Simulation summary

compound & space group & case & theory & remark & result & measured \\
\hline
polar orthorhombic HfO$_2$ & #29 & (100) slab, 7.9 Å thick film & HSE06@PBE & - & VBM depth below vacuum 8.32 eV & - \\
CsKO & F-43m & (110) surface, 11.7 Å film & r²SCAN & - & calculated lowest direct band-gap energy E$_{dir}$ 1.408 eV & - \\
ordered Hf$_{0.5}$Zr$_{0.5}$ & #187 & (11$\bar{2}$0) slab, 9.5 Å thick film & r²SCAN & - & surface energy 1.86 J/m^2 & - \\
ordered AlP$_{0.5}$As$_{0.5}$ & #160 & neutral aluminum on the arsenic site, biaxially strained by +1.2% in the (0001) plane ({111} in cubic notation), cell of 28 atoms & GGA-PBE & - & average outward movement of the atoms coordinating the defect site 0.096 Å; largest displacement magnitude among host-lattice atoms 0.111 Å & - \\
tantalum oxide (Ta$_2$O$_5$) & #65 & zirconium on the tantalum site, 1 of 8 replaced & r²SCAN & doubtful: it includes the strain energy of another functional's geometry & substitution energy 1.06 eV & - \\
CoNiSi4 & P4/mmm & Pt substituting for Ni, 1 in 4 & LDA & - & average DOS within approximately ±0.4 eV of the Fermi level 0.201 states/eV per atom & - \\
wurtzite CdS & P63mc & (10-10) surface, 7.2 Å film & PBE0@PBE & - & calculated band gap 3.23 eV & bulk CdS (wurtzite, P63mc): band gap 2.42 eV (at Γ) \\
β-BiI & - & selenium on the iodine site (site 1 of 2), 1 of 12 replaced & PBE+D3(BJ) & - & a-axis lattice constant 14.29 Å; length of lattice vector b 4.336 Å; c-axis lattice parameter 10.55 Å; average distance from the dopant site to its 2 nearest neighbors 2.755 Å; lattice volume change on a per-atom basis -2.454 % & - \\
HfCoNiSi2 & C2/m & - & WC & - & average DOS within approximately ±0.4 eV of the Fermi level 0.638 states/eV per atom & - \\
FeCo$_2$ intermetallic & - & (0001)-oriented slab, approximately 12 Å thick, {111} in cubic notation & LDA & - & average DOS within approximately ±0.2 eV of the Fermi level 1.613 states/eV per atom; spin polarization near the Fermi level -22.77 %; maximum site-projected spin moment 1.966 μ_B & - \\
FeB-type MnB & Pnma & (001) surface, 8.2 Å film & GGA-PBE & - & mean nearest-neighbour distance 1.938 Å; separation of the film's two opposite outermost atomic planes 7.005 Å; smallest interatomic separation 1.698 Å & - \\
potassium gold antimonide (K$_5$AuSb$_2$) & #166 & - & GGA-PBE & - & ΔH$_f$ -0.48 eV per atom & - \\